First-principles data

According to r2SCAN, substitutional ruthenium on the beryllium site (Ru_Be) in bromellite (beryllium monoxide) (5.56% Ru) has a total spin magnetic moment of the cell of 1.999 μ_B and a highest spin magnetic moment among all atomic sites of 1.521 μ_B.
At the PET-OMat-S (machine-learned potential) level, a neutral Zn-on-Mg antisite in MgAg5Zn2 (I4/mcm) (32-atom cell, from the pure elements) shows a formation enthalpy of 0.3 eV.
According to rVV10, CdAt2 (R-3m) has a volume of 39 Å³ per atom.
At the r2SCAN level, a (11-20)-oriented surface of ordered Cd0.6Hg0.4S0.2Te0.8 (R3m) (6.8 Å film) shows a conduction band minimum below the vacuum level of 3.9 eV.
At the BLYP level, a (110)-oriented surface of fcc ruthenium monohydride (9.8 Å film) shows a work function Φ of 4.2 eV.
At the r2SCAN level, a neutral magnesium-on-zinc antisite defect (Mg_Zn) (15-fold site) in MgCu6Zn6 (P6/mmm) (39-atom cell) shows a DOS near E_F (about ±0.4 eV) of 0.268 states/eV per atom.
According to HSE06, a (100)-oriented surface of CaMnF6 (C2/m) (3.9 Å film) has a conduction band minimum below the vacuum level of 5.3 eV.
According to r2SCAN, a (001)-oriented surface of potassium dioxodithiomolybdate (C2/c) (8.2 Å film) has a computed electronic band gap of 2.7 eV.
At the r2SCAN level, Re2Pd5Cu (I4/mmm) shows a computed electronic band gap of 0.0 eV.
According to HSE06, a (11-20)-oriented surface of SrAuP (P-6m2) (6.4 Å film) (remark: doubtful: it includes the strain energy of another functional's geometry) has an E_surf of 0.9 J m-2.
At the r²SCAN+rVV10 level, substitutional copper on the tantalum site (Cu_Ta) (site 1 of 2) in SrTa4O11 (P6_322) (1 in 8) shows a ΔE_sub of 13.1 eV.
At the r2SCAN level, the (11-20) surface of ScSb (P63/mmc) (4.1 Å film) shows a computed electronic band gap of 0.9 eV.
At the r2SCAN level, a (110)-oriented surface of MnRh2Al3 (P4/mmm) (8.3 Å film) (remark: doubtful) shows a work function Φ of 4.8 eV.
At the r2SCAN level, a neutral O interstitial in Ti7CuAl6 (P2/m) (28-atom cell) shows a DOS near E_F (about ±0.4 eV) of 0.792 states/eV per atom.
According to SOGGA, Cd2SnBr6 (C2/m) has an average high-frequency dielectric constant of 4.400 and a long-wavelength index of refraction (isotropic average) of 2.098.
At the r2SCAN level, a (110)-oriented surface of RhAuCu2 (P4/mmm) (5.8 Å film) shows a DOS near E_F (about ±0.2 eV) of 1.092 states/eV per atom.
According to HSE06, a (11-20)-oriented surface of LaAgPb (P6_3mc) (4.9 Å film) (remark: doubtful: it includes the strain energy of another functional's geometry) has an E_surf of 0.9 J m-2.
At the HSE06 level, a neutral nitrogen interstitial defect (N_i) in Sc4GeSe3 (I4/mmm) (32-atom cell, from the pure elements) (remark: doubtful: it includes the strain energy of another functional's geometry) shows a formation enthalpy of 0.1 eV.
According to HSE06, a (10-10)-oriented surface of NiNbP2 (P6_3/mmc) (11.6 Å film) has a computed electronic band gap of 0.0 eV.
At the PBEsol level, a neutral tellurium-site vacancy (V_Te) in Ge6SSe4Te (P3m1) (48-atom cell, from the pure elements) shows a formation enthalpy of 2.0 eV.
According to r²SCAN+D3(BJ)-ATM, substitutional yttrium on the hafnium site (Y_Hf) (next to 3 Se and 3 Te) in Hf2ZrSeTe5 (P3m1) (12.5% Y) has a DOS near E_F (about ±0.4 eV) of 0.191 states/eV per atom.
At the HSE06 level, a (100)-oriented surface of CrPd8 (I4/mmm) (8.2 Å film) (remark: not the ground state) shows a magnetization M of 0.2 Bohr magnetons per atom.
At the r2SCAN level, the (110) surface of ZrTi2C3 (I4/mmm) (6.7 Å film) shows a work function Φ of 4.0 eV.
At the LDA level, substitutional tin on the gallium site (Sn_Ga) in GaAl2P3 (P31m) (1 in 6) (remark: doubtful: it includes the strain energy of another functional's geometry) shows a ΔE_sub of 1.5 eV.